Compound; Space group; System; Theory; Remark; Result
Al2 In3 N2 P3; Imm2, No. 44; -; r2SCAN-L; -; calculated smallest direct gap 0.537 eV
Br6 Cu2 Mo1; -; Cl-for-Br substitution in a sheet, 1 in 24; r²SCAN; -; "calculated widest gap near the Fermi level 1.306 eV; calculated gap between filled and empty levels 0.000 eV"
Al1 Ga5 P5 Sb1; Pmm2, No. 25; neutral Ga vacancy (site 2 of 5), 24-atom cell, from the pure elements; AM05; doubtful: it includes the strain energy of another functional's geometry; formation energy 4.2 eV
delafossite PtCoO2; -; Ca-for-Pt substitution, 25% Ca; r²SCAN; -; "lattice constant a 2.860 Å; lattice constant c 18.09 Å; mean distance from the doped site to its 2 nearest neighbours 2.150 Å; change in volume per atom 4.402 %"
Mo1 Pt2 Si3; Pmc21, No. 26; neutral native Mo interstitial, 24-atom cell; r2SCAN+SOC; -; density of states within about 0.4 eV of the Fermi level 0.282 states/eV per atom
Pd5 V1; Cmmm, No. 65; -; HISS; -; magnetic moment 0.3 μB/atom
N2 Y1 Zr1; P4/mmm, No. 123; -; HSE; -; calculated band gap 0.0 eV
scheelite-type CaMoO4; -; (001) surface plane, 5.7 Å film; HSE06@PBE; -; ionization potential 8.5 eV
TaS2; R-3m; Ga substituting for Ta, 1 in 8; r²SCAN; doubtful: it includes the strain energy of another functional's geometry; substitution energy 2.1 eV
Pd13Si2; P-1; -; MACE-MPA-0 (machine-learned potential); -; bulk modulus 151 GPa
In1 Sn3; P63/mmc, No. 194; (0001) surface plane, 10.9 Å film; HSE; -; calculated band gap 0.0 eV
InSb3STe5; Cm; sheet, 1 layer; HISS; -; calculated smallest direct gap 1.265 eV